Crystal & Symmetry & System & Functional & Remark & Result \\
\hline
iridium silicide (IrSi) & Pnma & V_Ir–P complex & r²SCAN+rVV10 on rescaled r²SCAN geometries & not checked against measurements; the lowest interstitial has a host atom off its site, which may take a high barrier to reach; in the undisturbed crystal it would dissolve less, bind to vacancies more strongly and perhaps move faster & log10 of the vacancy-to-host-atom ratio at which half of the phosphorus is trapped at 100 °C -26.2; log10 of the vacancy-to-host-atom ratio at which half of the phosphorus is trapped at 400 °C -14.4; log10 of the vacancy-to-host-atom ratio at which half of the phosphorus is trapped at 800 °C -8.9 \\
zinc oxide (ZnO) & - & copper–nitrogen defect pair (Cu$_{\mathrm{Zn}}$–N$_{\mathrm{O}}$), charge -1, spin 1/2, about C3v symmetry, nucleus: Zn with 4 O at 1.95 to 1.99 Å, 3.22 Å from the atom with the most spin, mean of 6 alike & DD-PBE0 on HSE06 geometries & the isotropic part lacks core polarization & isotropic hyperfine coupling constant of ⁶⁷Zn -0.93 MHz; ⁶⁷Zn dipolar hyperfine coupling T (A∥ = a$_{iso}$ + 2T) 0.09 MHz \\
diffusion of the pair of substitutional Cl and a vacancy on Cu sites along the Σ5 (310)[001] symmetric tilt grain boundary in θ-CuAl2 & - & - & r2SCAN & not checked against measurements; a path might leave an antisite behind; the defect's lowest form includes an antisite, and might come apart; a lower path may exist & lowest-direction migration energy relative to bulk 0.28 eV; migration barrier in the easiest direction minus the bulk's, plus the segregation energy -0.58 eV \\
non-crystalline Ga-Zn oxide of metal composition Ga:Zn = 1:2 & - & Zn atom (bonded to 5 O; to 4 O without the defect; 2.61 Å from the defect) at interstitial H (charge +1; as a hydroxyl; nearest metals Ga at 2.4 Å, Zn at 2.5 Å, Zn at 2.6 Å, Zn at 2.8 Å and Ga at 2.9 Å) & r2SCAN & such values missed their lab check; a learned potential made the glass; includes a lasting rearrangement of the glass; the sign means little, as η is near 1 & electric quadrupole interaction constant C_Q(⁶⁷Zn) 20.8 MHz; quadrupolar asymmetry 0.91 \\
SiO$_{2}$ on Si$_{0.75}$Ge$_{0.25}$(001) pseudomorphic to Si & - & Si dangling bond (backed by two Si and one Ge, a model of the Pb1 centre) near the interface, 1.0 Å into the Si0.75Ge0.25 from interface 1, total charge 0, reaction: Si-H + HCl → Si-Cl + H2 & RPBE & one path at one site in one model; not checked against measurements & initial-state energy relative to the isolated neutral passivated site and gas-phase HCl 1.44 eV; relative energy of the transition structure (zero: neutral passivated defect alone + gaseous HCl) 2.49 eV; energy of the final state with respect to the neutral passivated site alone and a free HCl molecule 1.70 eV; asymptotic reaction energy (separated reactants to separated products) 0.57 eV \\
Sn at the coincidence interface of Cu(111) with W(110) & - & one solute atom per 1.11 nm², matched at 10:8 surface cells, rotated by 5.3°, W strained by -0.3% and -2.3% & r2SCAN & this method missed its lab check; an idealized interface, with no sites tried inside the W; the conductor would break within itself first & change in Griffith work of interfacial separation per solute atom (Rice-Wang, negative if embrittling), solute on the copper fracture surface -1.28 eV; solute-induced change in work of separation, with the solute on the Cu side after fracture -0.19 J m-2 \\
water-phase oxidation of Ge-H in the germanium model cluster Ge(GeH$_{3}$)$_{3}$-H by H$_{2}$O$_{2}$ with NH$_{3}$ & - & 3 additional explicit water molecules, 1 M preassociated etchant, single-step oxidation & ωB97M-V/SMD//B3LYP-D4 & this method missed its lab check; the change with temperature is unreliable; probably too high, as this functional overestimates saddles with a long O-O bond; ωB97M-V's barriers for Ge and SiGe are far above those from measured etch rates & activation free energy at 80 °C (largest rise from the reactants or any earlier minimum) 157.2 kJ/mol; log10 of the reaction rate per bond in 1/s from the Eyring equation at 80 °C with the preassociated etchant complex at 1 M -10.4 \\
orthorhombic Sb$_{2}$S$_{3}$ & - & phosphorus substituting for antimony (P$_{\mathrm{Sb}}$), 4c site, 6 S neighbors, mean distance 2.84 Å, chemical potentials giving the lowest formation energy: Δμ(P) = 0 eV, Δμ(Sb) = -0.14 eV (elemental references) & r²SCAN+rVV10 with HSE06 band edges & a lower state may be missing; not checked against measurements & defect formation energy of the +2 charge state for E$_{F}$ at the valence band edge -0.52 eV; defect formation energy of the 0 charge state for E$_{F}$ at the valence band edge 0.52 eV; defect formation energy of the -2 charge state for E$_{F}$ at the valence band edge 3.52 eV; formation energy with the Fermi level at midgap 0.52 eV \\
an extra Ag atom in phosphosilicate glass with one P to eight Si & - & charge +2, Fermi level at mid-gap, mean over cells' lowest sites & r²SCAN+rVV10 on r²SCAN geometries & not checked against measurements; the glass is a bond-switching model; charge or spin leaves the guest in some cells & dissolution energy relative to bulk Ag 4.93 eV; formation energy with μ_Ag set to the energy of an isolated Ag atom 1.76 eV \\
amorphous In2O3 & - & H atom (neighbours In at 1.82 Å (which has 3 O), In at 2.04 Å (4 O); nearest O at 2.64 and 2.67 Å; H at 2.29 Å) at an O vacancy holding two H (charge 0; as two H on metals; the missing O was bonded to 3 In; nearest metals In at 2.2 Å, In at 2.3 Å, In at 2.4 Å, In at 3.2 Å and In at 3.2 Å) & LAK on r²SCAN geometries & such values missed their lab check, which had only other elements; a learned potential made the glass & ²H quadrupole coupling constant C_Q 0.069 MHz; quadrupolar asymmetry 0.10 \\
lone Mo adatom on stepped Pd(111) at the B step (triangular microfacet) & - & - & PBEsol & the same calculation in r2SCAN+rVV10 missed its lab check on barriers; the adatom is metastable, as it's lower once it enters or rearranges the surface; the program warned about an electronic state; functionals disagree on its spin & activation energy for adatom hopping on the upper terrace 0.055 eV; hopping activation energy along the base of the step 0.387 eV; E$_{ES}$ (hopping), descent saddle relative to terrace saddle 1.124 eV; Ehrlich–Schwoebel barrier for exchange (step-descent saddle energy minus terrace saddle energy) 0.089 eV \\
single Ru adatom at an A step (with a square microfacet) of Hf(0001) & - & - & transition-state theory on PBEsol & the same calculation in r2SCAN+rVV10 missed its lab check on barriers & intralayer hop rate per path on the terrace, 25 °C 370000 s⁻¹; intralayer hop rate per path on the terrace, 100 °C 9.1e+06 s⁻¹; intralayer hop rate per path on the terrace, 250 °C 3.5e+08 s⁻¹; intralayer hop rate per path on the terrace, 400 °C 2.7e+09 s⁻¹ \\
a free-standing (011) film of 8 cation layers cut from polar orthorhombic (Pca21) Hf0.5Zr0.5O2 & - & polar axis c, Hf and Zr in alternate planes, with 3 HCl taken up on each face per 37 Å² cell & r²SCAN+rVV10 & not checked against measurements; it may have no barrier to the lower form; some molecules are loosely bound and turn easily; sensitive to the arrangement of H; only metastable; the k-mesh can miss a band edge & IE (positive polar face) 6.87 eV; EA (negative polar face) 4.51 eV; calculated energy band gap (counting any surface states) 3.0 eV \\
bare Rh(111) surface & - & Si atom (bonded to O and 3 C) of intact adsorbed SiMe3(OH), adsorbate coverage of 1.01 per nm² & r²SCAN ΔSCF on r²SCAN+rVV10 geometries & not checked against measurements; the hole is probably overscreened in this small cell & core-level Si 2p3/2 binding-energy shift (relative to Si bonded to O and 3 C in gaseous SiMe3(OH), after adding the adsorbate-free surface's work function) -0.20 eV; final-state (screening) part of the Si 2p3/2 shift (relative to Si bonded to O and 3 C in gaseous SiMe3(OH), after adding the adsorbate-free surface's work function) -1.76 eV \\
product-complex minimum on the gas-phase potential energy surface for the protolysis InCl$_{3}$ + HBr → InBrCl$_{2}$ + HCl & - & multiplicity = 1 & PW6B95-D3(BJ)//ωB97X-D3(BJ) & not checked against measurements & enthalpy relative to the separated reactants at 298 K -45.8 kJ/mol \\
F_i defect in amorphous Ga-Zn oxide, cation ratio Ga:Zn = 1:5 & - & site mean & HSE06 & a learned potential made the glass; not checked against measurements; a lower hop is often missed; one hop doesn't show how mobile it is & minimum F jump barrier, charge state -1 0.80 eV \\